Computed values

| crystal | symmetry | system | method | result |
|---|---|---|---|---|
| Sn6Ge2Te3Se5 | I4/mmm | - | DFT-r2SCAN | atomic volume 27.8 Å³ per atom |
| Hg2CuTi-type Mn$_2$CoGe | - | Mo replacing Co, 1 out of 8 | PBEsol+DMFT | maximum long-time d-shell magnetic moment in the paramagnetic phase 2.760 Bohr magnetons; maximum equal-time d-shell moment 3.091 Bohr magnetons |
| TaW2Mo5 | I4/mmm | - | PET-OMAD-S (machine-learned potential) | atomic volume 15.7 Å³ per atom |
| WTaAs3 | C2/m | (100) surface, 5.5 Å film | DFT-r2SCAN | electronic density of states near the Fermi level (within about 0.2 eV) 0.626 states/eV per atom |